Calculated properties

At the GGA-PBEsol level, neutral antisite Sn on the In sublattice (Sn_{In}) in SnGa2In2O8 (C2/m) (39-atom supercell, elemental reference states) shows a formation energy of 0.58 eV.
At the vdW-DF2 level, Se replacing N (Se_{N}) (site 1 of 4) in Hf3N2O3 (Cm) (1 out of 8) shows a net spin moment of the cell of 1 μB and a largest spin moment on one atom of 0.215 μB.
As measured, InAs (F-43m) has a surface energy of 0.43 J/m² (single crystal, (110) face, indentation). According to r²SCAN, the (110) NaCl-type indium arsenide surface (16.0 Å thick) has a surface energy of 0.60 J/m2.
According to HISS, the (110) zinc metatitanate surface (Cmc21) (11.8 Å thick) has an ionization potential of 8.73 eV.
According to r²SCAN, vanadium replacing Ta in CrB-type tantalum monoboride (1 out of 14) has a lattice constant a of 3.266 Å, a lattice constant b of 8.651 Å, a lattice constant c of 3.141 Å, a mean distance from the doped site to its 7 nearest neighbours of 2.381 Å and a change in volume per atom of -1.215 %.
At the r²SCAN level, Sn replacing As (Sn_{As}) in Ti2As (Pnma) (1 out of 8) shows a lattice constant a of 6.670 Å, a lattice constant b of 3.555 Å, a lattice constant c of 8.261 Å, a mean distance from the doped site to its 9 nearest neighbours of 2.762 Å and a change in volume per atom of 2.455 %.
At the TM level, a neutral Pt vacancy (V_{Pt}) (next to 4 Ag and 8 Pt) in Ag5Pt3 (P4/mmm) (supercell of 32 atoms) shows a density of states within about 0.4 eV of the Fermi level of 0.681 states/eV per atom.
At the BLYP level, GaIrBa2 (R3m) shows a density of states within about 0.4 eV of the Fermi level of 0.840 states/eV per atom.